crystal & system & method & remark & result \\
\hline
amorphous HfO2 with 6.7 OH per nm² & reaction HfCl4 → HfCl3* + Cl* at a full inhibitor layer of benzoic acid (bound by PhCOOH + OH* → C7H5O2* + H2O; 5.0 per nm²), less one molecule per cell,, 1.19 nm² cell & r²SCAN+rVV10 & not checked against measurements; one patch of a glass that a learned potential made & energy of the adsorbed products relative to the separated reactants -0.77 eV \\
W (110), bare & reaction [C6H6N]* + HfCl4 → Cl* + [C6H6N]HfCl3* at a full inhibitor layer of aniline (bound by aniline → C6H6N* + ½ H2; 2.7 per nm²), 1.48 nm² surface unit cell & r²SCAN+rVV10 & not checked against measurements & energy of the adsorbed products relative to the separated reactants -1.32 eV \\
methyl-terminated amorphous SiO$_{2}$ with residual OH (2.8 Si-CH$_{3}$ and 1.4 OH per nm²), a model of SiOCH & reaction O-H* + Ir(MeCp)(chd) → O-Ir(chd)* + MeCpH (Ir(MeCp)(chd) = (1,3-cyclohexadiene)(methylcyclopentadienyl)iridium), 1.45 nm² surface unit cell & optB88-vdW//r²SCAN+rVV10 & not checked against measurements; one patch of a glass that a learned potential made; the slab may have a lower form & energy of the adsorbed products relative to the separated reactants -0.39 eV; reaction energy from the separated reactants to the separated products 1.03 eV; reaction energy from the separated reactants to the separated products, with the surface annealed 0.81 eV; ΔE$_{des}$ (gaseous product) 1.42 eV \\
clean TiN(100) & reaction [C3H3N2]* + Ru(EtCp)2 → EtCp* + [C3H3N2]Ru(EtCp)* (Ru(EtCp)2 = bis(ethylcyclopentadienyl)ruthenium) at a full inhibitor layer of imidazole (bound by imidazole → C3H3N2* + ½ H2; 3.9 per nm²), less one molecule per cell,, 1.78 nm² surface unit cell & optB88-vdW//r²SCAN+rVV10 & not checked against measurements & energy of the adsorbed products relative to the separated reactants -0.39 eV \\
Ru (0001), bare & reaction Ru(tmm)(CO)3 → C7H5O3Ru* + H* (by C-H scission; Ru(tmm)(CO)3 = tricarbonyl(trimethylenemethane)ruthenium) at a full inhibitor layer of 1-hexene (bound by BuCHCH2 → C6H11* + ½ H2; 4.4 per nm²), 1.57 nm² surface unit cell & r²SCAN+rVV10 & not checked against measurements; the inhibitors move aside, over an unknown barrier & energy of the adsorbed products relative to the separated reactants 0.93 eV \\
bare Cu(111) & reaction Ta(NtBu)(NMe2)3 → Ta(NtBu)(NMe2)2* + NMe2* (Ta(NtBu)(NMe2)3 = (tert-butylimido)tris(dimethylamido)tantalum), 1.48 nm² cell & RPBE//r²SCAN+rVV10 & not checked against measurements & energy change from isolated reactants to adsorbed products, surface annealed 1.34 eV \\
native oxide of molybdenum, modeled as amorphous MoO$_{3}$ with 4.1 OH per nm² & reaction [C2H5O]* + Ru(tmm)(CO)3 → [C2H5O]Ru(tmm)(CO)2* + CO (Ru(tmm)(CO)3 = tricarbonyl(trimethylenemethane)ruthenium) at a full inhibitor layer of ethanol (bound by EtOH + OH* → C2H5O* + H2O; 3.4 per nm²), less one molecule per cell,, 1.46 nm² surface unit cell & optB88-vdW//r²SCAN+rVV10 & not checked against measurements; one patch of a glass that a learned potential made & energy of the adsorbed products relative to the separated reactants 0.65 eV; reaction energy from the separated reactants to the separated products 0.93 eV \\